DFT results

Crystal, Symmetry, System, Method, Remark, Offset ΔQ of the potential energy curve minima for charge states +3 and +2 [amu^½ Å], Largest atomic displacement between the +3 and +2 charge states [Å]
hexagonal lanthanum oxide, P3̄m1, "La-site Ni (Ni_{La}), total magnetic moment 6 μB for q = +3 and 5 μB for q = +2", HSE, the same atoms are lower as another defect; the spin is unsure, 3.42, 0.16